{"formula": "ordered Ta0.5Nb0.5Ru3", "sg": "P4/mmm", "case": "-0.75% uniaxial strain along [100]", "xc": "LDA", "electronic density of states near the Fermi level (within about 0.2 eV) [states/eV per atom]": 1.161}
{"formula": "Co2NiMn", "sg": "I4/mmm", "case": "on the lattice of Co2NiAl", "xc": "rSCAN", "electronic density of states near the Fermi level (within about 0.2 eV) [states/eV per atom]": 0.769, "average vF [10⁵ m/s]": 2.899, "spin polarization near the Fermi level [%]": -62.42, "maximum local spin moment [μ_B]": 3.617}
{"formula": "MnFe4Pt2Pd3", "sg": "Pm", "xc": "PBEsol", "electronic density of states near the Fermi level (within about 0.2 eV) [states/eV per atom]": 0.726, "spin polarization near the Fermi level [%]": -51.07, "maximum local spin moment [μ_B]": 3.542}
{"formula": "NdGeSi", "sg": "Imma", "xc": "r2SCAN", "electronic density of states near the Fermi level (within about 0.2 eV) [states/eV per atom]": 0.895, "spin polarization near the Fermi level [%]": 50.82, "maximum local spin moment [μ_B]": 2.939}
{"formula": "Pb2NbSnO6", "sg": "P4/mmm", "xc": "PBEsol", "electronic density of states near the Fermi level (within about 0.2 eV) [states/eV per atom]": 0.352}
{"formula": "ZrTaSiGe", "sg": "Pm", "xc": "revPBE", "electronic density of states near the Fermi level (within about 0.2 eV) [states/eV per atom]": 0.472}
{"formula": "AgCu3Ni2Sn2", "sg": "Pmm2", "case": "+1.5% uniaxial strain along [100]", "xc": "r2SCAN", "electronic density of states near the Fermi level (within about 0.2 eV) [states/eV per atom]": 0.419, "E_strained − E_unstrained [meV per atom]": 0.875, "tension-positive uniaxial stress [GPa]": 1.164}
{"formula": "ordered Sn0.5Ge0.5", "sg": "Imm2", "case": "+2% biaxial strain in the (010) plane", "xc": "PBE", "remark": "doubtful", "electronic density of states near the Fermi level (within about 0.2 eV) [states/eV per atom]": 0.149}
{"formula": "CdSnSe2", "sg": "P4mm", "xc": "rev-vdW-DF2", "electronic density of states near the Fermi level (within about 0.2 eV) [states/eV per atom]": 0.218, "average vF [10⁵ m/s]": 4.472}
{"formula": "ZrMoPtSe6", "sg": "R3", "xc": "PBE", "electronic density of states near the Fermi level (within about 0.2 eV) [states/eV per atom]": 0.861, "maximum local spin moment [μ_B]": 0.000}
{"formula": "MoRu", "sg": "P-3m1", "xc": "PBEsol", "electronic density of states near the Fermi level (within about 0.2 eV) [states/eV per atom]": 0.921, "average vF [10⁵ m/s]": 4.334}
{"formula": "ZrNbCN", "sg": "P4/mmm", "case": "+3.6% biaxial strain in the (001) plane, other dimensions held", "xc": "PBE", "electronic density of states near the Fermi level (within about 0.2 eV) [states/eV per atom]": 0.386, "average vF [10⁵ m/s]": 7.488}
{"formula": "fcc elemental silver", "case": "at 1.5 GPa", "xc": "LDA", "electronic density of states near the Fermi level (within about 0.2 eV) [states/eV per atom]": 0.261, "average vF [10⁵ m/s]": 14.23, "polarization-averaged intraband plasma energy [eV]": 9.271, "directionally averaged resistivity–mean free path product [10⁻¹⁶ Ω m²]": 8.259, "experiment": "Ag (Fm-3m) at ambient pressure: plasma energy = 9.1 eV (Drude model parameter)"}
{"formula": "ZrNbSi4", "sg": "F222", "xc": "PBEsol", "electronic density of states near the Fermi level (within about 0.2 eV) [states/eV per atom]": 0.222}
{"formula": "BaYAs", "sg": "I4/mmm", "case": "+1% biaxial strain in the (110) plane", "xc": "rSCAN", "electronic density of states near the Fermi level (within about 0.2 eV) [states/eV per atom]": 0.920}
{"formula": "VZn2Al", "sg": "P4/mmm", "case": "-1% biaxial strain in the (100) plane", "xc": "r2SCAN", "electronic density of states near the Fermi level (within about 0.2 eV) [states/eV per atom]": 0.302, "average vF [10⁵ m/s]": 4.912}